Computed values

According to r²SCAN, Mg substituting for Sc in Sc2Mn3Al in R-3m (1 in 8) has a ΔE_sub of 0.95 eV.
At the r²SCAN level, Pt substituting for Ga in Ti2GaC MAX phase in P63/mmc (1 in 8) shows a ΔE_sub of 0.14 eV.
At the HSE level, Mn substituting for Fe in FeCo3Ga2 in P4/mmm (1 in 4) (remark: doubtful: it includes the strain energy of another functional's geometry) shows a ΔE_sub of -0.13 eV.
At the mBEEF level, Au substituting for Pd (12-fold site) in HfPd5Al in P4/mmm (1 in 20) (remark: doubtful: it includes the strain energy of another functional's geometry) shows a ΔE_sub of 0.21 eV.